First-principles data

At the HSE06 level, monoclinic Ag₂SiS₃ in P2₁/c shows a calculated smallest direct gap of 2.763 eV.

According to rigid-ion Morse (force field), monoclinic Li₂ZnSiO₄ in C2/m has a volume of 8.4 Å³ per atom.

At the PBEsol+DMFT level, cubic Cu₂MnGa in Fm3̄m shows a largest lasting moment of a d shell in the paramagnet of 3.379 μB and a largest instantaneous moment of a d shell of 3.543 μB.

At the PET-MAD-S 1.6 (machine-learned potential) level, Cd5Mg3Se6Te2 in R3m shows a shear modulus (Hill average) of 16.11 GPa, a Young's modulus (Hill average) of 43.18 GPa, an elastic constant C11 of 70.31 GPa, an elastic constant C12 of 34.29 GPa, an elastic constant C13 of 30.01 GPa and an elastic constant C33 of 76.10 GPa.

According to HSE06, monoclinic RuIrAg₃Al₅ in Cm has a formation energy of -0.37 eV per atom.

According to PET-OMat-S (machine-learned potential), orthorhombic Y₄PtAl₃ in Pmm2 has a volume of 24.1 Å³ per atom.

At the PBEsol+SOC level, Co7AuIn4 in P-6m2 shows a magnetic moment of 0.81 μB per atom.

At the PBEsol level, tetragonal RhPd in I4₁/amd (+3% axial strain along [001] at fixed cross-section) shows a density of states within about 0.2 eV of the Fermi level of 1.805 states/eV per atom, a mean Fermi velocity of 2.956 10⁵ m/s, an energy relative to the unstrained cell of 13.09 meV/atom and a uniaxial stress, positive in tension of 9.710 GPa.

According to HSE06, CSn4 in I41/amd has a formation energy of 0.71 eV per atom.

At the RPA@PBEsol level, trigonal Cr₆N in P3̄1m (remark: doubtful: it includes the strain energy of another functional's geometry) shows a formation energy of 0.02 eV per atom.

According to r2SCAN, orthorhombic BeSe₂ in Pnnm has a formation energy of -0.31 eV per atom.

According to GFN1-xTB (tight binding), PtNb2S4Se2 in C2/m (-1.2% biaxial strain in the (010) plane) has a density of states within about 0.2 eV of the Fermi level of 0.287 states/eV per atom.

At the rVV10 level, tetragonal LaTa₂Si₂C in P4/mmm shows a volume of 17.9 Å³ per atom.

At the Stillinger-Weber (force field) level, rhombohedral Cd₃Hg₄STe₆ in R3m shows a lowest optical phonon at the zone centre (negative if imaginary) of 18.74 cm⁻¹.

According to PBEsol, NaLaTi2O6 in P4/mmm (+1.6% uniaxial strain along [110], other dimensions held) has an energy relative to the unstrained cell of 2.862 meV/atom and a uniaxial stress, positive in tension of 4.971 GPa.

At the PBEsol level, hexagonal TiPd₃SiGe in P6̄m2 shows a density of states within about 0.2 eV of the Fermi level of 0.629 states/eV per atom.